Calculated properties

MACE-MPA-0 (machine-learned potential) gives monoclinic Nb2GeO6 (C2/c) a lowest optical phonon at the zone centre (negative if imaginary) of -57.15 cm⁻¹.